DFT results

[HSE06] Hf1 O2 (Pca21, No. 29), defect pair of a missing O atom and a Si-for-Hf substitution (v_O–Si_Hf), charge -3, spin 1/2, on the O site with 3 Hf at a mean 2.10 Å, about C1 symmetry, nucleus: Hf with 6 O at 2.03 to 2.23 Å, 3.14 Å from the atom with the most spin (remark: hardly checked against measurements for such a metal; the electron may be partly the host's own; the orbital term is left out, and may be large; the isotropic part lacks core polarization): ¹⁷⁷Hf isotropic hyperfine parameter a_iso = 195 MHz, ¹⁷⁷Hf anisotropic hyperfine parameter b (A∥ = a + 2b) = 10.1 MHz
[r2SCAN on HSE06 geometries] ordered Hf0.5Zr0.5O2 (Pc, No. 7), defect pair of an Y-for-Zr substitution and a La-for-Zr substitution (Y_Zr–La_Zr), polar orthorhombic phase, Hf and Zr in alternate (001) planes, charge -1, spin 1/2, about C1 symmetry, nucleus: Hf with 7 O at 2.03 to 2.26 Å, 2.06 Å from the atom with the most spin (remark: this charge is never the stable one; the isotropic part lacks core polarization): ¹⁷⁷Hf isotropic hyperfine parameter a_iso = -22.7 MHz, ¹⁷⁷Hf anisotropic hyperfine parameter b (A∥ = a + 2b) = -0.69 MHz